Formula & Space group & Case & Method & Result \\
\hline
tetragonal CdGa$_2$SiP$_4$ & No. 111 & - & r2SCAN & shear modulus 47 GPa; Young's modulus 119 GPa \\
Ba6Gd2Mo3O18 & R-3 & - & r2SCAN & density 6.56 g/cc; decomposition energy (negative if stable) 0 meV atom⁻¹; cohesive energy 6.02 eV per atom \\
orthorhombic PbCuScS$_3$ & No. 63 & - & r2SCAN & density 5.71 g/cc; decomposition energy (negative if stable) -1 meV atom⁻¹; cohesive energy 4.47 eV per atom \\
monoclinic CsBiS$_2$ & No. 15 & - & r2SCAN & average volume per atom 38.2 Å³/atom \\
cubic Ba$_3$Co$_2$F$_{12}$ & No. 224 & element: F & r2SCAN-L & site-averaged ¹⁹F isotropic magnetic shielding 545 ppm; intersite ¹⁹F chemical shielding spread 0 ppm \\
tetragonal ordered Sr$_{2.5}$Ca$_{0.5}$PbO$_4$ & No. 121 & - & HSE06 & calculated lowest direct bandgap 2.73 eV; calculated band gap including spin-orbit coupling 1.88 eV \\
rhombohedral ZrBr$_2$ & No. 166 & temperature: 600, bands: hse06, carriers: electrons, doping: 19 & phonons at Γ and the response to a field (r2SCAN+rVV10) & DC dielectric constant specified in the AMSET settings 9.9; effective polar phonon frequency in energy units 31 meV \\
tetragonal Si$_2$B & No. 141 & spin-orbit: if heavy & isotropic Eliashberg theory in r2SCAN & superconducting critical temperature T$_c$ (isotropic Migdal–Eliashberg, r2SCAN, with any spin–orbit coupling correction) 0.8 K \\
tetragonal Pb$_3$SeS$_2$ & No. 139 & - & r2SCAN & magnetic moment per atom 0.00 μ_B/atom \\
triclinic Cs$_3$Ge & No. 1 & - & r2SCAN & formation energy per atom -0.13 eV per atom \\
monoclinic AgSn$_2$As$_3$ & No. 9 & - & r2SCAN+rVV10 & formation energy per atom -0.03 eV per atom \\
cubic NaBaHgBi & No. 216 & temperature: 300, bands: hse06, carriers: holes, doping: 19 & strained cells' stresses (r2SCAN+rVV10) & input longitudinal modulus for the AMSET calculation 43 GPa \\